HSE06 predicts that KCuSi10O21 (P2/c) has a computed band gap of 3.20 eV. HSE06 gives AuVO3 (Cmcm) a computed band gap of 1.85 eV. r2SCAN+D4 gives Ti2Sb3Se2S2 (P-1) a computed band gap of 0.00 eV. GW (G0W0 from r2SCAN) predicts that P4O6 (P2_1/m) has a computed band gap of 6.29 eV. r2SCAN predicts that KBaHfWO5N (Imm2) has a computed band gap of 2.07 eV. HSE06 predicts that CdMnSiO5 (C2/c) has a computed band gap of 3.23 eV. HSE06+D3 gives CsMgAs (P4/nmm) a computed band gap of 1.74 eV. r2SCANh predicts that W24N47Cl (C2) has a computed band gap of 0.87 eV.